DFT results

gaseous WCl5(NEtMe)⁻, doublet, anion of: pentachloro(ethylmethylamido)tungsten; ωB97X-D3(BJ); ∠(Cl–W–N)_max 179 deg
gaseous WCl5(NEtMe)⁺, doublet, cation of: pentachloro(ethylmethylamido)tungsten; ωB97X-D3(BJ) (remark: the ion is at best metastable); ∠(Cl–W–N)_max 179 deg